Computed values

When TaW3 in Pm-3n (+2% biaxial strain in the (110) plane) is calculated with PBEsol, the density is 18.14 g/cm³, the average distance from each atom to its closest neighbor is 2.621 Å, the d_min(W–first shell) is 2.543 Å, the maximum distance from W to its first-shell neighbors is 3.173 Å and the lattice strain Δd/d0 of the (110) planes is -1.988 %. When Fe2CoPt5 in P4/mmm is calculated with PBEsol, the density is 17.25 g/cm³, the average distance from each atom to its closest neighbor is 2.667 Å, the lattice parameter along the a axis is 5.391 Å, the c lattice constant is 3.795 Å and the mean Pt-site bond distance (CN = 12) is 2.695 Å. We ran PBEsol on Pb2Hg4S3Te3 in P3m1 and found that its density is 7.079 g/cm³, its average distance from each atom to its closest neighbor is 2.728 Å, its lattice parameter along the a axis is 4.490 Å, its c lattice constant is 22.78 Å and its mean Pb-site bond distance (CN = 4) is 2.875 Å. We ran PBEsol on NaBiTi2O6 in R3 and found that its density is 6.052 g/cm³, its average distance from each atom to its closest neighbor is 1.970 Å, its lattice parameter along the a axis is 5.449 Å, its c lattice constant is 13.56 Å and its smallest separation between any bismuth atom and another atom is 2.321 Å. Measurements on Na0.5Bi0.5TiO3 (alloy, rhombohedral perovskite, R3c) find a density of 6.01 g/cm³ (ceramic, X-ray density, powder XRD Rietveld). We ran PBEsol on BiScO3 in P3m1 and found that its density is 7.635 g/cm³, its average distance from each atom to its closest neighbor is 2.212 Å, its lattice parameter along the a axis is 3.564 Å, its c lattice constant is 5.968 Å and its mean Bi-site bond distance (CN = 6) is 2.400 Å. We ran PBE on Ga2AlNSb2 in I-4m2 and found that its density is 5.116 g/cm³, its average distance from each atom to its closest neighbor is 2.398 Å, its lattice parameter along the a axis is 3.979 Å, its c lattice constant is 17.38 Å and its mean Sb-site bond distance (CN = 4) is 2.636 Å. When BaSrZrSnO6 in Pmmm is calculated with PBEsol, the density is 6.260 g/cm³, the average distance from each atom to its closest neighbor is 2.228 Å, the lattice parameter along the a axis is 4.147 Å, the lattice parameter b is 5.820 Å, the c lattice constant is 5.834 Å and the mean Sn-site bond distance (CN = 6) is 2.058 Å. When RbYSn2O6 in I-42m is calculated with PBEsol, the density is 6.465 g/cm³, the average distance from each atom to its closest neighbor is 2.166 Å, the lattice parameter along the a axis is 5.611 Å, the c lattice constant is 8.286 Å and the mean Rb-site bond distance (CN = 12) is 2.889 Å. When Sr2NbSnO6 in P4/mmm is calculated with PBEsol, the density is 6.050 g/cm³, the average distance from each atom to its closest neighbor is 2.184 Å, the lattice parameter along the a axis is 5.731 Å, the c lattice constant is 4.034 Å and the mean Nb-site bond distance (CN = 6) is 2.015 Å. When SnSi2 in Cm is calculated with PBEsol, the density is 3.980 g/cm³, the average distance from each atom to its closest neighbor is 2.459 Å, the lattice parameter along the a axis is 17.89 Å, the lattice parameter b is 4.094 Å, the c lattice constant is 8.178 Å and the conventional unit-cell parameter β is 103.0 degrees. When half-Heusler NbFeBi is calculated with r2SCAN, the density is 10.75 g/cm³, the average distance from each atom to its closest neighbor is 2.618 Å, the lattice parameter along the a axis is 6.046 Å and the mean Bi-site bond distance (CN = 4) is 2.618 Å. We ran PBE on ordered AlAs0.5Sb0.5 in P-4m2 and found that its density is 4.920 g/cm³, its average distance from each atom to its closest neighbor is 2.687 Å, its lattice parameter along the a axis is 5.201 Å, its c lattice constant is 3.127 Å and its mean Al-site bond distance (CN = 6) is 2.865 Å. We ran PBE on Mg2ZrHfS6 in R3 and found that its density is 3.997 g/cm³, its average distance from each atom to its closest neighbor is 2.535 Å, its lattice parameter along the a axis is 6.451 Å, its c lattice constant is 17.66 Å and its mean Hf-site bond distance (CN = 6) is 2.553 Å. We ran PBE+D3(BJ) on ordered WS1.5Se0.5 in P-3m1 and found that its density is 8.345 g/cm³, its average distance from each atom to its closest neighbor is 2.430 Å, its lattice parameter along the a axis is 3.184 Å and its c lattice constant is 24.61 Å. We ran PBEsol on NiCo2Si in Fm-3m and found that its density is 8.227 g/cm³, its average distance from each atom to its closest neighbor is 2.376 Å, its lattice parameter along the a axis is 5.487 Å and its mean Ni-site bond distance (CN = 8) is 2.376 Å. We ran PBE on HfFe2AlSb in P4mm and found that its density is 8.565 g/cm³, its average distance from each atom to its closest neighbor is 2.538 Å, its lattice parameter along the a axis is 3.814 Å, its c lattice constant is 11.70 Å and its mean Al-site bond distance (CN = 9) is 2.644 Å.